formula; space group; method; result
Ba6MgZnS8; R32; r2SCAN meta-GGA; hole effective mass (harmonic mean over directions) 0.755 m_e
Zn4Cd4S7Se; No. 156; DFT (PBEsol); "hole effective mass (harmonic mean over directions) 0.389 m_e; Hill shear modulus 22.47 GPa; VRH Young's modulus 60.51 GPa; c11 94.32 GPa; c12 50.18 GPa"